First-principles data

1. AsB (F-43m, #216), substitutional O on the As site at the B-core 30° Shockley partial, Burgers vector 1/6⟨112⟩, line along ⟨110⟩, glide plane (111), core structure: glide set, with its core atoms paired along the line, one defect per 13.5 Å of line: r2SCAN meta-GGA distance from O to its nearest atom (at the core, charge 0) 1.42 Å, Löwdin charge of O (at the core, charge 0) -0.42 e, Hirshfeld moment of O (at the core, charge 0) 0.03 μB, distance of its best site from the core's centre (charge 0) 1.9 Å, excess Voronoi volume of its best site in the clean core (charge 0) 12.3 %
2. cristobalite-like GeSe2 (I-42d, #122), Er incorporated on the Ge sublattice: r2SCAN+rVV10 Bader charge of the Er atom (defect charge +1) 1.86 e, Bader charge of the Er atom (defect charge -1) 1.82 e
3. *Al(CH2CHCH2)(C2H5)2 → *Al(CH2CHCH2)(C2H5) + *C2H5 on the Al-terminated (10-11) facet of Ni2Al3: harmonic transition-state theory on optB88-vdW//rev-vdW-DF2 (remark: the same calculation in rev-vdW-DF2 missed its lab check on barriers; the barrier may be too low, as DFT didn't follow the whole path) log10 of the forward rate constant in s⁻¹ (200 °C) 9.1, log10 of the forward rate constant in s⁻¹ (300 °C) 9.7, log10 of the forward rate constant in s⁻¹ (400 °C) 10.0, log10 of the backward rate constant in s⁻¹ (300 °C, per site at unit coverages) 4.7, log10 of the reaction probability per collision from the gas (300 °C) 0.0
4. SiH2CH3* → CH3* + SiH2* on Si/Ti-terminated Ti5Si3(0001): harmonic transition-state theory on RPBE//rev-vdW-DF2 (remark: the program warned about an electronic state) log10 of the forward rate constant in s⁻¹ (200 °C) -1.4, log10 of the forward rate constant in s⁻¹ (300 °C) 1.3, log10 of the forward rate constant in s⁻¹ (400 °C) 3.2, log10 of the backward rate constant in s⁻¹ (300 °C, per site at unit coverages) 2.2
5. reaction 7 Al(C2H5)3(g) + ZrCl4(g) → ZrAl3(s) + 4 Al(C2H5)2Cl(g) + 13 C2H4(g) + 13/2 H2(g): rev-vdW-DF2 (remark: this method missed its lab check, putting depositions too far uphill) electronic reaction energy 10.20 eV, reaction free energy with each gas at 1 bar (200 °C) -0.98 eV, reaction free energy with each gas at 1 bar (300 °C) -2.94 eV, reaction free energy with each gas at 1 bar (400 °C) -4.88 eV
6. cubic BN (F-43m) with Si on 1.56% of the B sites (1.3×10²¹ cm⁻³), periodic array of neutral dopants, at the undoped r2SCAN lattice, no spin-orbit coupling: TASK on r2SCAN geometries (remark: not checked against measurements) shift of the valence band edge on doping (aligned at the host's cores) -0.048 eV, spectral weight kept by the valence band edge 99 %, share of the valence band edge on Si 0.2 %, shift of the conduction band edge on doping (aligned at the host's cores) -0.191 eV, spectral weight kept by the conduction band edge 98 %, share of the conduction band edge on Si 5.7 %
7. amorphous In-Zn-O with In:Zn = 1:5, Zn atom (bonded to 3 O; to 4 O without the defect; 1.73 Å from the defect) at an O vacancy (charge 0; the missing O was bonded to 4 Zn; nearest metals Zn at 1.6 Å, Zn at 1.7 Å, Zn at 1.8 Å, Zn at 2.0 Å and Zn at 3.4 Å): HSE06 on r2SCAN geometries (remark: such values missed their lab check; a learned potential made the glass; the sign means little, as η is near 1) quadrupole coupling C_Q of ⁶⁷Zn -17.3 MHz
8. bare Ru(0001) surface, band of the antisymmetric C-H stretch of CH3 bonded to N (2 modes per cell) at the reacting site before the step NMe2* → MeN=CH2* + H* (earlier: NMe2 is adsorbed alone), simulation cell of 1.0 nm²: r2SCAN+rVV10 mean length of the stretching bonds 1.098 Å, Cartesian force constant between the bond's two atoms (along the bond) 28.5 eV/Å²
9. Si segregant at the Σ11 (332)[1-10] STGB in fcc Al, Al substitutional site, 3.0 Å off the boundary plane, 1 solute/1.12 nm²: r2SCAN meta-GGA (remark: this method missed its lab check) segregation energy from a substitutional site in bulk Al (negative if bound) -0.06 eV
10. otherwise H-covered Si(001)-2×1, reaction GeH3Cl(g) → GeH3* + Cl* (dissociative adsorption) at neighbouring atoms of two dimers in one row (bare Si and bare Si), 2.36 nm² cell: ωB97M-V//r2SCAN+rVV10 (remark: r2SCAN+rVV10 missed its lab check on barriers) activation barrier (from the adsorbed state) 0.22 eV, transition-state energy (relative to the separated reactants) -0.58 eV, reverse barrier 2.72 eV, overall barrier (largest rise from any state to a later one) 0.22 eV
11. In-substituted polar orthorhombic ZrO2 with In on 6.25% of cation sites and 1.56% of the O sites vacant to compensate it, (111)-oriented film at -2% biaxial strain, single Zr30In2O63 special quasirandom structure, lowest unconstrained polarization-switching path found for 32 formula units: r2SCAN+rVV10 (remark: not checked against measurements) switching barrier 16.9 meV per formula unit
12. SiH3N(CH3)2 adsorbed on a Ni/Si-terminated NiSi(111) slab already carrying 0.6 iPr-dad per nm², 1.54 nm² cell, iPr-dad: 1,4-diisopropyl-1,4-diazabutadiene: rev-vdW-DF2 (remark: an adsorbed state may be short-lived) longest Si-H bond length within the adsorbate 1.80 Å